Pt (space group Fm-3m), adsorbed atomic H on the (111) surface, unreconstructed, with the B step (close-packed, with a triangular microfacet), on the vicinal (332) surface with terraces 12.8 Å wide, one H per 8.3 Å of step, with H in the terrace's middle, in an hcp hollow, bonded to 3 Pt of the terrace
functional: r²SCAN+rVV10 on rescaled PBEsol geometries
remark: not checked against measurements
ΔE vs. lowest-energy terrace site: 0.15 eV

Ni (space group Fm-3m), adsorbed atomic S on the (111) surface, unreconstructed, with the A step (close-packed, with a square microfacet), on the vicinal (557) surface with terraces 12.0 Å wide, one S per 7.3 Å of step, with S in the terrace's middle, in an hcp hollow, bonded to 3 Ni of the terrace
functional: GGA-PBEsol
remark: not checked against measurements
ΔE vs. lowest-energy terrace site: 0.09 eV

copper (space group Fm3̄m, No. 225), adsorbed Se* on the (111) facet, Se in a mid-terrace hcp site on unreconstructed vicinal (332), coordinated to 3 terrace Cu, close-packed B-type steps (triangular microfacet), terrace width 11.7 Å, one Se per 7.6 Å of step
functional: GGA-PBEsol
remark: not checked against measurements
ΔE vs. lowest-energy terrace site: 0.01 eV

elemental ruthenium (space group P6₃/mmc, No. 194), adsorbed H* on the (0001) facet, H coordinated to 2 edge Ru at the A step (close-packed, square microfacet) of the unreconstructed stepped (011̄9) surface, 10.5 Å mean terrace width, A/B steps alternating, 1 H every 8.1 Å along the step
functional: GGA-PBEsol
remark: not checked against measurements
ΔE vs. lowest-energy terrace site: 0.04 eV

metallic silver (space group Fm3̄m, No. 225), adsorbed Cl* on the (111) facet, unreconstructed vicinal (557), A-type steps, 14.1 Å terraces, one Cl per 8.6 Å of step, Cl in an hcp site at the step, bound to 2 edge and 1 terrace Ag atoms
functional: r²SCAN+rVV10 on rescaled PBEsol geometries
remark: not checked against measurements
ΔE vs. lowest-energy terrace site: -0.14 eV

elemental rhodium (space group Fm3̄m, No. 225), adsorbed O* on the (111) facet, unreconstructed vicinal (557), A-type steps, 13.1 Å terraces, one O per 8.0 Å of step, O in an hcp site at the step, bound to 2 edge and 1 terrace Rh atoms
functional: RPBE on rescaled PBEsol geometries
remark: not checked against measurements
ΔE vs. lowest-energy terrace site: -0.12 eV

molybdenum (space group Im3̄m, No. 229), adsorbed F* on the (110) facet, step-site F bonded to 2 edge Mo, non-reconstructed (5 4 1̄) slab, steps ∥ [11̄1], 11.5 Å terraces, 8.1 Å of step per adsorbate
functional: RPBE on rescaled PBEsol geometries
remark: not checked against measurements
ΔE vs. lowest-energy terrace site: -0.70 eV